At the r2SCAN level, Li2O2 in P-62m, No. 189 (remark: signs depend on the cell's orientation) shows a frequency-doubling coefficient d11 of -0.39 pm/V.

According to r2SCAN, BaHgSnS4 in Ama2, No. 40 (remark: signs depend on the cell's orientation) has a frequency-doubling coefficient d32 of -11.6 pm/V, a frequency-doubling coefficient d33 of 8.21 pm/V and a frequency-doubling coefficient d31 of 5.94 pm/V.

At the r2SCAN level, MgCd3Te4 in P-43m, No. 215 (remark: signs depend on the cell's orientation) shows a frequency-doubling coefficient d14 of 42.9 pm/V.

According to r2SCAN, CuScS2 in P3m1 (remark: signs depend on the cell's orientation) has a frequency-doubling coefficient d33 of 99.8 pm/V, a frequency-doubling coefficient d31 of -23.3 pm/V and a frequency-doubling coefficient d22 of 16.7 pm/V.

According to r2SCAN, Zn3P2S8 in P-4n2, No. 118 (remark: signs depend on the cell's orientation) has a frequency-doubling coefficient d31 of 16.3 pm/V.

At the r2SCAN level, SrMg2Al2N4 in Cm, No. 8 (remark: signs depend on the cell's orientation) shows a frequency-doubling coefficient d12 of -5.33 pm/V, a frequency-doubling coefficient d11 of 3.28 pm/V, a frequency-doubling coefficient d13 of 3.21 pm/V, a frequency-doubling coefficient d31 of -2.08 pm/V, a frequency-doubling coefficient d33 of -1.09 pm/V and a frequency-doubling coefficient d32 of 0.03 pm/V.

At the r2SCAN level, Mg2TeS in I-42d (remark: signs depend on the cell's orientation) shows a frequency-doubling coefficient d14 of -4.06 pm/V.

At the r2SCAN level, In4Se3S in P63mc (remark: signs depend on the cell's orientation) shows a frequency-doubling coefficient d31 of -4.79 pm/V and a frequency-doubling coefficient d33 of -0.31 pm/V.

According to r2SCAN, Cu3POSe3 in Cm, No. 8 (remark: signs depend on the cell's orientation) has a frequency-doubling coefficient d13 of 94.5 pm/V, a frequency-doubling coefficient d11 of 57.3 pm/V, a frequency-doubling coefficient d32 of 29.3 pm/V, a frequency-doubling coefficient d33 of 19.0 pm/V, a frequency-doubling coefficient d31 of 18.5 pm/V and a frequency-doubling coefficient d12 of -4.14 pm/V.

At the r2SCAN level, MgTa2O6 in Pmn2_1, No. 31 (remark: signs depend on the cell's orientation) shows a frequency-doubling coefficient d33 of 10.1 pm/V, a frequency-doubling coefficient d31 of -1.26 pm/V and a frequency-doubling coefficient d32 of 0.77 pm/V.

According to r2SCAN, MgTi2O5 in Cmc2_1, No. 36 (remark: signs depend on the cell's orientation) has a frequency-doubling coefficient d33 of 4.73 pm/V, a frequency-doubling coefficient d31 of -0.14 pm/V and a frequency-doubling coefficient d32 of 0.11 pm/V.

At the r2SCAN level, CaNiO3 in P6_3mc, No. 186 (remark: signs depend on the cell's orientation) shows a frequency-doubling coefficient d33 of -14.7 pm/V and a frequency-doubling coefficient d31 of 0.19 pm/V.

According to r2SCAN, hexagonal BaBr2 (remark: signs depend on the cell's orientation) has a frequency-doubling coefficient d11 of -0.81 pm/V.

At the r2SCAN level, Ba8ZrTi7O24 in I4mm (remark: signs depend on the cell's orientation) shows a frequency-doubling coefficient d31 of -8.95 pm/V and a frequency-doubling coefficient d33 of -7.86 pm/V.

At the r2SCAN level, Sr2MgBiP in Cmc21 (remark: signs depend on the cell's orientation) shows a frequency-doubling coefficient d32 of -16.9 pm/V, a frequency-doubling coefficient d31 of 13.5 pm/V and a frequency-doubling coefficient d33 of 0.11 pm/V.

At the r2SCAN level, Ag2GaBS4 in I-4, No. 82 (remark: signs depend on the cell's orientation) shows a frequency-doubling coefficient d31 of -17.9 pm/V and a frequency-doubling coefficient d14 of 15.5 pm/V.